{"compound": "H-transfer step from adsorbed IrH(CO)3 to the Ir(111) surface, IrH(CO)3* → Ir(CO)3* + H*", "method": "optB88-vdW//rev-vdW-DF2", "remark": "this method puts whole depositions too far uphill", "ΔE of reaction with adsorbates at infinite separation [eV]": -0.17}
{"compound": "the reaction CN* → C* + N* on Mo(110) precovered with 10.7 O per nm²", "system": "1.12 nm² cell", "method": "optB88-vdW//rev-vdW-DF2", "remark": "not checked against measurements; the layer rearranges into a higher form than its reference, and a lower one may exist; the layer has a lower arrangement that the search missed", "ΔE of reaction with adsorbates at infinite separation [eV]": -0.85}
{"compound": "clean (0001) facet of Ru", "system": "reaction Ru(chd)(CO)3 → C9H7O3Ru* + H* (by C-H scission; Ru(chd)(CO)3 = tricarbonyl(1,3-cyclohexadiene)ruthenium) at a full inhibitor layer of bis(dimethylamino)dimethylsilane (bound by SiMe2(NMe2)2 → SiC6H17N2* + ½ H2; 1.9 per nm²), 1.57 nm² supercell", "method": "r2SCAN+rVV10", "remark": "not checked against measurements; no path to this product was searched; the inhibitors move aside, over an unknown barrier", "reaction energy from the separated reactants to the adsorbed products [eV]": -2.56}
{"compound": "elementary step CH3I* → CH3* + I* on the Si-terminated (011) surface of PtSi (axes b < a < c)", "method": "optB88-vdW//rev-vdW-DF2", "remark": "not checked against measurements", "ΔE of reaction with adsorbates at infinite separation [eV]": -2.28}